Simulation summary

Crystal  Symmetry  System  Method  Remark  Result
nickel interstitial in amorphous Si4O5N2  -  charge -1, mean over cells' lowest sites  DFT-r2SCAN  this method missed its lab check; a learned potential made the glass  distance between Ni and the closest atom 1.96 angstrom
gallium arsenide  F-43m, cubic  interstitial Ni at the As core of the perfect 60° dislocation, Burgers vector 1/2⟨110⟩, line along ⟨110⟩, glide plane (111), core structure: glide set, with a 5/7 ring and a single period, one defect per 16.0 Å of line  DFT-r2SCAN  -  nearest-neighbour distance of Ni in the bulk, charge state 0 2.39 angstrom; q_Löwdin(Ni), bulk, defect charge 0 0.48 e; relaxation volume Ω_rel in the bulk for charge state 0 7.4 Å^3
silicon carbide  P63mc, hexagonal  Ni on Si's site at the threading edge (a-type) dislocation, 4H polytype, Burgers vector 1/3⟨11-20⟩, line along [0001], glide plane (1-100), lowest core structure found, one defect per 10.1 Å of line  DFT-r2SCAN  -  nearest-neighbour distance of Ni in the bulk, charge state -1 1.97 angstrom; q_Löwdin(Ni), bulk, defect charge -1 1.12 e; Hirshfeld magnetic moment of Ni in the bulk in charge state -1 1.58 μ_B
aluminum nitride  P63mc, hexagonal  Ni on Al's site at the threading screw (c-type) dislocation, Burgers vector [0001], line along [0001], lowest core structure found, one defect per 10.0 Å of line  DFT-r2SCAN  -  shortest bond length of Ni at the dislocation core in the -1 charge state 1.92 angstrom; Löwdin atomic charge of Ni at the dislocation core (defect charge state -1) 0.94 e; distance of the lowest-energy site from the dislocation core centre, charge state -1 1.5 angstrom; excess Voronoi volume of its most stable site in the clean dislocation core, for charge state -1 3.8 %
an extra Ni atom in amorphous Hf2Si2O5N2  -  charge 0, mean over cells' lowest sites  DFT-r2SCAN  this method missed its lab check; a learned potential made the glass  distance between Ni and the closest atom 1.89 angstrom
nickel interstitial in amorphous Si2N2O  -  charge -1, mean over cells' lowest sites  DFT-r2SCAN  this method missed its lab check; a learned potential made the glass; the guest binds to a flaw of the glass in some cells  distance between Ni and the closest atom 2.02 angstrom
an extra Ni atom in amorphous Ta2O5  -  charge +3, mean over cells' lowest sites  DFT-r2SCAN  this method missed its lab check; a learned potential made the glass  distance between Ni and the closest atom 1.80 angstrom